Computed values

Within r²SCAN, Ta2WPd in P4/nmm is found to have a compression modulus of 231 GPa.
Nb5VO15 in Cc was studied in r²SCAN, where its compression modulus equals 121 GPa.
orthorhombic Mn3Pd2 in No. 47 was studied in r2SCAN+rVV10, where its compression modulus equals 129 GPa.
Pb2P2S6 in P21/c was studied in r²SCAN, where its compression modulus equals 34 GPa.
Within r²SCAN, rhombohedral ThTaN3 in No. 161 is found to have a compression modulus of 208 GPa.
Within r²SCAN, tetragonal Ca4CdO5 in No. 139 is found to have a compression modulus of 122 GPa.
Within r2SCAN+rVV10, trigonal RbScTe2 in No. 164 is found to have a compression modulus of 34 GPa.
orthorhombic YFe2O5 in No. 36 was studied in r2SCAN+U, where its compression modulus equals 95 GPa.